Computed values

Crystal & Case & Functional & Remark & Surface stress component parallel to the 6.76 Å lattice vector (positive = tensile) [N/m] & Surface stress ⊥ 6.76 Å cell edge (+ tensile, − compressive) [N/m] & abs. shear surface stress (along the 6.76 Å cell axis) [N/m] \\
\hline
free-standing ($\bar{1}$11) slab of monoclinic (P21/c) ZrO$_{2}$ with 3 cation layers & surface oxygen replaced by fluorine (2 F per O), 4 O exchanged per side per 44 Å² & r2SCAN+rVV10 & not checked against measurements & -0.16 & -1.15 & 0.63 \\